Simulation summary

compound; space group; system; theory; result
orthorhombic Sr2Zr2Sb3Cl3; Amm2; -; PBE; volume 32 Å³ per atom
cubic Hf3NbC4; Pm-3m; -; PET-OMat-S (machine-learned potential); bulk modulus 245 GPa
orthorhombic ordered Hf0.5Ti1.5N; Amm2; -0.5% biaxial strain in the (010) plane; PBEsol; volume 13 Å³ per atom
orthorhombic ordered GaP0.75As0.25; Amm2; -; PBE; lowest optical phonon at the zone centre (negative if imaginary) 68.09 cm⁻¹
monoclinic Sc2InGaN4; P2/m; -; PBE; energy of formation -0.8 eV per atom
trigonal TiSn4S10; P-3m1; -; LDA; hole mass (harmonic mean over directions) 1.242 m_e
Ga4As3P; P-43m; -; PBEsol; "lattice constant a 5.605 Å; density 5.041 g/cm³; mean distance to the nearest neighbour 2.405 Å"
Cs2Pb2Cl3Br3; Pmm2; -; PET-MAD-S 1.6+D3(BJ) (machine-learned potential); lowest optical phonon at the zone centre (negative if imaginary) -45.65 cm⁻¹
orthorhombic PtPdSi2; Pmn2_1; -1% biaxial strain in the (001) plane; PBE; "longest distance from Si to its first shell of neighbours 2.825 Å; strain normal to the (001) plane 1.073 %"
Pd2Ge; Pnma; -; PBE; density of states within about 0.4 eV of the Fermi level 0.228 states/eV per atom
cubic NdS; Fm-3m; +2% biaxial strain in the (001) plane, other dimensions held; PBE; net moment 1.9 μB per atom
tetragonal NbWTaSi6; I4mm; -; PBE; calculated band gap 0.0 eV